Computed values

transition-state theory on r²SCAN+rVV10 predicts that the reaction WF6 → WF5* + F* at a full inhibitor layer of bis(dimethylamino)dimethylsilane (bound by SiMe2(NMe2)2 + H* → SiC4H12N* + C2H7N; 2.1 per nm²), less one molecule per cell, on a-SiO₂ with an OH site density of 4.1 sites/nm² (at a gas pressure of 10 Pa, in a 1.45 nm² simulation cell) (remark: not checked against measurements; one patch of a glass that a learned potential made; the reference layer relaxed to a lower form; the slab has a lower form; with estimated vibrations) has a log10 of the prefactor of the reaction from the adsorbed state in s⁻¹ at 400 °C of 10.6 and a log10 of the forward rate constant from the adsorbed state (s⁻¹) at 400 °C of -1.4.